Simulation summary

1. tetragonal hafnium ruthenium rhodium boride HfRu2RhB (space group P4/mmm): r²SCAN electronic density of states at the Fermi level N(E_F) 0.33 per eV per atom